First-principles data

Zr3TiN (space group Pm-3m) | TM | E$_{form}$ -0.76 eV per atom
CsNaPbF$_{6}$ (space group P312, #149) | PBEsol+D3 | volume per atom 20.9 Å³ per atom
FeB-type zirconium monosilicide | DFT (PBEsol) | speed of sound (shear waves, polycrystal) 4.173 km s⁻¹ | Debye temperature from elastic constants 532.0 K
Mg$_{3}$Zn$_{2}$S$_{3}$Se$_{2}$ (space group R3m, #160) | r2SCAN meta-GGA | lowest q = 0 optical phonon frequency ν$_{opt}$ (minus sign if imaginary) 35.19 cm⁻¹ | mean high-frequency relative permittivity 4.687 | directionally averaged long-wavelength refractive index 2.165
Pb$_{4}$Cd$_{2}$S$_{3}$Se$_{3}$ (space group C2/m, #12) | MACE-MPA-0 (machine-learned potential) | Hill-averaged shear modulus G$_{H}$ 19.30 GPa | Hill-averaged Young's modulus 50.60 GPa | Voigt-Reuss-Hill Poisson ratio ν$_{VRH}$ 0.311 | longitudinal sound velocity v$_{l}$ (polycrystalline) 3.118 km s⁻¹ | speed of sound (shear waves, polycrystal) 1.633 km s⁻¹ | Debye temperature from elastic constants 182.4 K
FrCs$_{3}$At$_{4}$ (space group Im-3m, #229) | r2SCAN meta-GGA | volume per atom 53.3 Å³ per atom
Sc$_{2}$N (space group P6$_{3}$mc, #186) | r2SCAN meta-GGA | c-axis resistivity–mean free path product 20.10 10⁻¹⁶ Ω m²
TlGaSSe (space group P6$_{3}$mc, #186) | r2SCAN+D3(BJ) | mass per unit volume 6.214 g/cm³ | average nearest-neighbor distance 2.516 angstrom | unit-cell parameter a 3.818 angstrom | mean distance between the thallium site and the 4 closest atoms 2.650 angstrom
zinc-blende ZnS, -0.8% biaxial strain in the (110) plane | DFT (PBEsol) | computed smallest direct gap 2.093 eV [lab value: unstrained ZnS (β, F-43m): band gap = 3.54 eV (300 K)]
TiTa2Nb3 (space group P4/mmm), +3% uniaxial strain along [110], other dimensions held | optB86b-vdW | density of electronic states g(E) within roughly 0.2 eV on either side of the Fermi level 1.745 states/eV per atom
In$_{2}$Al$_{2}$N$_{3}$P (space group Cm, #8), +1% uniaxial strain along [001] | DFT (PBEsol) | lowest q = 0 optical phonon frequency ν$_{opt}$ (minus sign if imaginary) 85.08 cm⁻¹
ZrSnNi$_{4}$ (space group F-43m, #216), at 2.5 GPa | HSE12s | density of electronic states g(E) within roughly 0.2 eV on either side of the Fermi level 0.811 states/eV per atom